Calculated properties

When cubic InAs (space group F-43m) is calculated with HSE03, the calculated largest spacing between adjacent energy levels near the Fermi level is 0.288 eV and the calculated energy gap between occupied and unoccupied states is 0.288 eV. As measured, it has a band gap of 0.35 eV (bulk).
We ran PBE on a neutral O vacancy (VO) (site 3 of 6) in monoclinic CdHfO3 (space group Cm) (30 atoms per supercell, pure elements as reference) and found that its E_f is 4.09 eV.